Simulation summary

trigonal SnMn2S6 (space group P-3m1) was studied in r²SCAN+rVV10 (remark: doubtful: the gap is so narrow that the bands may be inverted), where its directionally averaged hole effective mass (harmonic mean) equals 1.065 m_e. rhombohedral Bi3AsSe3Te3 (space group R3m) was studied in r²SCAN+rVV10, where its directionally averaged hole effective mass (harmonic mean) equals 0.247 m_e.